According to PBEsol, Nb4Pd8TlInGa2 [Fmmm] has a density of states within about 0.4 eV of the Fermi level of 0.657 states/eV per atom, a shear modulus (Hill average) of 55.67 GPa, a Young's modulus (Hill average) of 151.1 GPa, an energy of mixing from Nb2Pd4InGa and Nb2Pd4TlGa in the Pmmm structure of 1.083 meV/atom, a Poisson's ratio (Hill average) of 0.357 and a longitudinal speed of sound in a polycrystal of 4.772 km/s.
According to PBEsol, a neutral Fe-on-Nb antisite in NbFeCo4 [F-43m] (24-atom cell) has a density of states within about 0.4 eV of the Fermi level of 1.271 states/eV per atom, a spin polarisation near the Fermi level of -51.63 %, a net spin moment of the cell of 32.42 μB and a largest spin moment on one atom of 2.807 μB.